{"compound": "CaBiSbO6", "space_group": "P312", "method": "SCAN", "hole mass (harmonic mean over directions) [m_e]": 3.461, "energy of mixing from CaBi2O6 and CaSb2O6 in the P-31m structure [meV/atom]": 6.047}
{"compound": "CsUAuTe3", "space_group": "Cmcm", "system": "(110) surface, 12.5 Å film", "method": "DFT-r2SCAN", "remark": "doubtful: it includes the strain energy of another functional's geometry", "surface energy [J/m2]": 0.33}